Calculated properties

* Ca3W2N6, (101) film, about 8 Å thick (on the ordered crystal's own axes), with P for the outermost N: r²SCAN calculated band gap Eg 1.00 eV
* tetragonal BaCu2P2 (No. 139): MACE-MPA-0 (machine-learned potential) (remark: without LO-TO splitting) highest phonon wavenumber at q = 0 (without LO–TO splitting) 237 cm-1
* (100)-oriented orthorhombic ordered Cs0.2Rb0.8Br surface (No. 71), film thickness 9.8 Å: HSE calculated band gap Eg 4.83 eV
* Sc3Ta2NbC6, (010) thin film, thickness ≈ 14 Å, indexed as {11-20} in the underlying hexagonal cell: GGA-PBEsol lattice parameter a 5.493 angstrom, cell parameter along the b axis 5.567 angstrom, mean NN distance 2.170 angstrom, separation of the outermost nuclei along the surface normal 12.66 angstrom
* orthorhombic ordered Ba0.5Sr1.5ZrS2Te2 (No. 38): BLYP (remark: doubtful: it includes the strain energy of another functional's geometry) alloy formation enthalpy from the I4/mmm parent compounds Ba2ZrS2Te2 and Sr2ZrS2Te2 3.333 meV per atom
* (10-10)-oriented hexagonal HfTiGe surface (No. 189), film thickness 18.2 Å: PET-OMat-S (machine-learned potential) surface formation energy 2.03 J/m2
* orthorhombic CaPtP (No. 26), neutral boron interstitial, 24-atom supercell, elemental reference states: GGA-PBEsol formation energy 2.08 eV
* tetragonal FeNi5Ga2 (No. 139): HSE average DOS within approximately ±0.2 eV of the Fermi level 0.300 states/eV per atom, spin polarization near EF -10.01 %, largest local spin magnetic moment μ_spin 3.517 μ_B
* tetragonal Sc3BC3 (No. 123), neutral vacant boron site, 28-atom supercell, elemental reference states: PET-OMat-S (machine-learned potential) formation energy 1.87 eV
* cubic PtTe2 (No. 205), neutral vacant platinum site, Pt-rich limit, 24-atom supercell: LDA (remark: doubtful: it includes the strain energy of another functional's geometry) formation energy 0.87 eV
* monoclinic Sr2Pd2Zn3 (No. 12): MACE-MPA-0 (machine-learned potential) volume 22.5 Å3/atom
* Pt2Zn3Ge2 (P63/mmc), Al substituting for Zn (9-fold site), 1 in 18: HSE average DOS within approximately ±0.4 eV of the Fermi level 0.232 states/eV per atom